| crystal | system | functional | remark | result |
|---|---|---|---|---|
| a-InGaZnO4 (cooling rate 3 K/ps) | O atom (bonded to 1 In, 1 Ga and 2 Zn at 1.88 to 2.29 Å), pristine, quenched model 5 | LAK on r²SCAN geometries | such values missed their lab check; a learned potential made the glass | electric quadrupole coupling constant C_Q of the O-17 nucleus -2.29 MHz |
| amorphous Ga2O3 | O atom (bonded to 3 Ga; 3.78 Å from the defect) at interstitial H (charge -1; as H on metal; nearest metals Ga at 1.6 Å, Ga at 2.8 Å, Ga at 2.9 Å, Ga at 3.0 Å and Ga at 3.2 Å) | HSE06 on r²SCAN geometries | such values missed their lab check; a learned potential made the glass; usually not the lowest form at this charge | electric quadrupole coupling constant C_Q of the O-17 nucleus 7.40 MHz |
| amorphous In-Ga oxide (In:Ga = 3:1) | O atom (bonded to 2 In and 1 Ga at 1.84 to 2.10 Å), defect-free, quenched sample 2 | r2SCAN | such values missed their lab check; a learned potential made the glass | electric quadrupole coupling constant C_Q of the O-17 nucleus 5.27 MHz; quadrupole asymmetry parameter η 0.51 |
| amorphous In-Ga-Zn-O (In:Ga:Zn = 1:1:4) | O atom (bonded to 1 In and 3 Zn; to 1 In and 2 Zn without the defect; 3.30 Å from the defect) at interstitial H (charge +1; as a hydroxyl; nearest metals Zn at 2.3 Å, Ga at 2.4 Å, Ga at 2.7 Å, Zn at 2.8 Å and Zn at 3.2 Å) | LAK on r²SCAN geometries | such values missed their lab check; a learned potential made the glass; includes a lasting rearrangement of the glass | electric quadrupole coupling constant C_Q of the O-17 nucleus 1.51 MHz |
| amorphous In-Ga-Zn-O (In:Ga:Zn = 2:1:1) | O atom (bonded to 1 In, 1 Ga and 1 Zn at 1.87 to 2.13 Å), pristine, quenched model 1 | HSE06 on r²SCAN geometries | such values missed their lab check; a learned potential made the glass | electric quadrupole coupling constant C_Q of the O-17 nucleus 5.07 MHz |
| amorphous In-Ga-Zn-O (In:Ga:Zn = 3:2:1) | O atom (bonded to 1 In, 1 Ga and 1 Zn; 3.21 Å from the defect) at an O vacancy holding one H (charge -1; as H on metal; the missing O was bonded to 2 In and 1 Zn; nearest metals In at 2.0 Å, Zn at 2.3 Å, In at 2.5 Å, Ga at 2.8 Å and Ga at 3.4 Å) | HSE06 on r²SCAN geometries | such values missed their lab check; a learned potential made the glass; it may ionize in a larger cell; metals trap two of the electrons, and in HSE06 such forms are almost never as stable as charge +1 | electric quadrupole coupling constant C_Q of the O-17 nucleus -5.55 MHz |
| amorphous In-Ga-Zn-O (In:Ga:Zn = 1:3:2) | O atom (bonded to 1 In, 1 Ga and 2 Zn; 3.17 Å from the defect) at interstitial H (charge +1; as a hydroxyl; nearest metals Zn at 2.4 Å, In at 2.4 Å, Zn at 2.5 Å, Zn at 2.7 Å and Zn at 2.7 Å) | r2SCAN | such values missed their lab check; a learned potential made the glass | electric quadrupole coupling constant C_Q of the O-17 nucleus -3.84 MHz; quadrupole asymmetry parameter η 0.86 |
| amorphous In-Ga-Zn-O (In:Ga:Zn = 5:1:3) | O atom (bonded to 3 In; 2.64 Å from the defect) at interstitial H (charge -1; as H on metal; nearest metals In at 1.8 Å, In at 2.1 Å, Zn at 2.3 Å, In at 3.2 Å and In at 3.3 Å) | r2SCAN | such values missed their lab check; a learned potential made the glass; usually not the lowest form at this charge; includes a lasting rearrangement of the glass | electric quadrupole coupling constant C_Q of the O-17 nucleus 4.47 MHz; quadrupole asymmetry parameter η 0.57 |
| amorphous In-Ga-Zn-O (In:Ga:Zn = 3:1:1) | O atom (bonded to 2 In and 2 Ga; 2.57 Å from the defect) at an O vacancy (charge +2; the missing O was bonded to 4 In; nearest metals In at 2.4 Å, Ga at 2.4 Å, In at 2.6 Å, In at 2.7 Å and In at 2.7 Å) | LAK on r²SCAN geometries | such values missed their lab check; a learned potential made the glass; the structure isn't a minimum in HSE06 | electric quadrupole coupling constant C_Q of the O-17 nucleus 2.57 MHz |
| amorphous In-Ga oxide (In:Ga = 1:1) | O atom (bonded to 2 In and 1 Ga at 1.81 to 2.21 Å), defect-free, quenched sample 2 | HSE06 on r²SCAN geometries | such values missed their lab check; a learned potential made the glass | electric quadrupole coupling constant C_Q of the O-17 nucleus 4.53 MHz |
| amorphous In-Ga-Zn-O (In:Ga:Zn = 1:1:2) | O atom (bonded to 1 Ga and 2 Zn; 3.25 Å from the defect) at an O vacancy holding two H (charge +2; as one H on metal and a hydroxyl; the missing O was bonded to 2 In and 2 Zn; nearest metals Zn at 1.8 Å, In at 2.1 Å, In at 2.4 Å, Zn at 3.0 Å and Ga at 3.4 Å) | LAK on r²SCAN geometries | such values missed their lab check; a learned potential made the glass | electric quadrupole coupling constant C_Q of the O-17 nucleus 3.09 MHz |
| amorphous In-Ga-Zn-O (In:Ga:Zn = 2:1:2) | O atom (bonded to 3 In and 1 Ga; 3.02 Å from the defect) at an O vacancy (charge 0; the missing O was bonded to 1 In, 1 Ga and 1 Zn; nearest metals Ga at 1.6 Å, Zn at 1.6 Å, In at 2.0 Å, In at 3.5 Å and Ga at 3.6 Å) | HSE06 on r²SCAN geometries | such values missed their lab check; a learned potential made the glass | electric quadrupole coupling constant C_Q of the O-17 nucleus 2.36 MHz |
| amorphous oxide of In and Zn in the atomic ratio 1:5 | O atom (neighbours Zn at 1.93 Å (which has 4 O), Zn at 1.93 Å (4 O), In at 2.01 Å (4 O); 2.78 Å from the defect) at an O vacancy holding one H (charge +1; as H on metal; the missing O was bonded to 3 In; nearest metals In at 2.1 Å, In at 2.2 Å, In at 2.9 Å, In at 3.5 Å and Zn at 3.6 Å) | LAK on r²SCAN geometries | such values missed their lab check; a learned potential made the glass | electric quadrupole coupling constant C_Q of the O-17 nucleus 4.58 MHz; quadrupole asymmetry parameter η 0.33 |
| amorphous In-Ga-Zn-O (In:Ga:Zn = 1:2:1) | O atom (bonded to 2 In, 1 Ga and 1 Zn at 1.92 to 2.29 Å), pristine, quenched model 4 | r²SCAN with semicore states | such values missed their lab check; a learned potential made the glass | electric quadrupole coupling constant C_Q of the O-17 nucleus 2.70 MHz |
| amorphous In-Ga-Zn-O (In:Ga:Zn = 2:2:1) | O atom (bonded to 2 In, 1 Ga and 1 Zn; 3.43 Å from the defect) at interstitial H (charge -1; as H on metal; nearest metals Ga at 1.7 Å, Zn at 1.7 Å, In at 3.0 Å, Ga at 3.0 Å and In at 3.2 Å) | HSE06 on r²SCAN geometries | such values missed their lab check; a learned potential made the glass; usually not the lowest form at this charge; includes a lasting rearrangement of the glass | electric quadrupole coupling constant C_Q of the O-17 nucleus 1.82 MHz |
| amorphous In-Ga-Zn-O (In:Ga:Zn = 4:2:3) | O atom (bonded to 1 In, 1 Ga and 1 Zn at 1.82 to 2.15 Å), pristine, quenched model 6 | LAK on r²SCAN geometries | such values missed their lab check; a learned potential made the glass | electric quadrupole coupling constant C_Q of the O-17 nucleus 4.88 MHz |
| amorphous In-Ga-Zn-O (In:Ga:Zn = 5:1:6) | O atom (bonded to 4 In; 2.48 Å from the defect) at an O vacancy (charge +2; the missing O was bonded to 4 In; nearest metals In at 1.8 Å, In at 2.2 Å, In at 2.2 Å, In at 2.8 Å and In at 3.6 Å) | r2SCAN | such values missed their lab check; a learned potential made the glass; includes a lasting rearrangement of the glass | electric quadrupole coupling constant C_Q of the O-17 nucleus 2.99 MHz; quadrupole asymmetry parameter η 0.88 |
| amorphous In-Ga-Zn-O (In:Ga:Zn = 1:3:6) | O atom (bonded to 4 Zn; 3.62 Å from the defect) at interstitial H (charge -1; as a hydroxyl; nearest metals Zn at 2.4 Å, Zn at 2.4 Å, Zn at 2.6 Å, Zn at 2.7 Å and In at 2.7 Å) | HSE06 on r²SCAN geometries | such values missed their lab check; a learned potential made the glass; it may ionize in a larger cell; metals trap two of the electrons, and in HSE06 such forms are almost never as stable as charge +1; the sign means little, as η is near 1 | electric quadrupole coupling constant C_Q of the O-17 nucleus -1.32 MHz |
| amorphous In-Ga-Zn-O (In:Ga:Zn = 3:1:2) | O atom (bonded to 1 Ga and 2 Zn; to 2 Ga and 2 Zn without the defect; 3.69 Å from the defect) at interstitial H (charge +1; as a hydroxyl; nearest metals In at 2.5 Å, Zn at 2.5 Å, Zn at 2.5 Å, Ga at 2.7 Å and Ga at 3.0 Å) | HSE06 on r²SCAN geometries | such values missed their lab check; a learned potential made the glass | electric quadrupole coupling constant C_Q of the O-17 nucleus -3.57 MHz |
| amorphous In2O3 | O atom (bonded to 4 In; 3.47 Å from the defect) at an O vacancy (charge 0; the missing O was bonded to 4 In; nearest metals In at 1.6 Å, In at 1.8 Å, In at 2.4 Å, In at 2.5 Å and In at 3.7 Å) | r2SCAN | such values missed their lab check; a learned potential made the glass; the sign means little, as η is near 1 | electric quadrupole coupling constant C_Q of the O-17 nucleus -2.69 MHz; quadrupole asymmetry parameter η 0.90 |